Calculated properties

According to r²SCAN, cubic Ag1 Ca1 [Pm-3m, #221] has a wavelength (dip in reflectance) of 720 nm and a reflectance (dip in reflectance) of 59 %.

At the r²SCAN level, cubic Cu1 Ge1 Pd1 Rh1 [F-43m, #216] shows a wavelength (dip in reflectance) of 650 nm and a reflectance (dip in reflectance) of 50 %.

According to r²SCAN, rhombohedral Ag3 Ga1 Y4 [R-3m, #166] has a wavelength (dip in reflectance) of 460 nm and a reflectance (dip in reflectance) of 39 %.

At the r²SCAN level, TaNiIrAl [F-43m] shows a wavelength (dip in reflectance) of 460 nm and a reflectance (dip in reflectance) of 38 %.

According to r²SCAN, rhombohedral Ag2 Ba1 Sn2 Sr2 [R-3m, #166] has a wavelength (dip in reflectance) of 410 nm and a reflectance (dip in reflectance) of 41 %.

According to r²SCAN, tetragonal Ca1 O4 Pt2 [P42/mmc, #131] has a wavelength (dip in reflectance) of 460 nm and a reflectance (dip in reflectance) of 12 %.

At the r²SCAN level, hexagonal Cu1 Er1 In1 [P-62m, #189] shows a wavelength (dip in reflectance) of 400 nm and a reflectance (dip in reflectance) of 46 %.

At the r²SCAN+rVV10 level, monoclinic As5 Ge1 La6 [C2/m, #12] shows a wavelength (dip in reflectance) of 480 nm and a reflectance (dip in reflectance) of 28 %.

According to r²SCAN, tetragonal Cu1 Ga2 Pd1 Y1 [I-4m2, #119] has a wavelength (dip in reflectance) of 450 nm and a reflectance (dip in reflectance) of 32 %.

At the r²SCAN level, monoclinic Ga4 Pt3 [C2/m, #12] shows a wavelength (dip in reflectance) of 670 nm and a reflectance (dip in reflectance) of 51 %.

At the r²SCAN+rVV10 level, cubic La3 O1 Sc1 [Pm-3m, #221] shows a wavelength (dip in reflectance) of 740 nm and a reflectance (dip in reflectance) of 64 %.

At the r²SCAN level, cubic Ba2 Mg1 O6 Pt1 [Fm-3m, #225] shows a wavelength (dip in reflectance) of 510 nm and a reflectance (dip in reflectance) of 4 %.

According to r²SCAN, ScPt2Ge [P63/mmc] has a wavelength (dip in reflectance) of 480 nm and a reflectance (dip in reflectance) of 34 %.

According to r²SCAN, tetragonal Pd1 Sb2 Y1 [P4/nmm, #129] has a wavelength (dip in reflectance) of 530 nm and a reflectance (dip in reflectance) of 41 %.

According to r²SCAN, orthorhombic Ag1 Eu2 Si3 [Fddd, #70] has a wavelength (dip in reflectance) of 720 nm and a reflectance (dip in reflectance) of 36 %.

At the r²SCAN level, orthorhombic Ga1 Hf2 Ni2 [Cmmm, #65] shows a wavelength (dip in reflectance) of 460 nm and a reflectance (dip in reflectance) of 45 %.